First-principles data

Within PBE+D3(BJ), Mg7ZnO8 (space group P2/m) (at 3 GPa) is found to have a volume of 9.4 Å³ per atom.

Within TASK, RuSe2 (space group Pnnm) (-2.4% uniaxial strain along [010]) is found to have a calculated smallest direct gap of 1.434 eV.